Computed values

reaction SiN(CH3)2* → N(CH3)2* + Si* on Si/Ti-terminated C54-TiSi2(131) (axes a < b < c) / rev-vdW-DF2 / N-Si separation at the saddle point for the dissociating bond 2.57 angstrom / imaginary frequency of the transition state (magnitude, rigid slab) 131 cm⁻¹ / net QTAIM charge on the adsorbate in the transition state -0.41 e / ZPE(TS) − ZPE(reactant state) -0.05 eV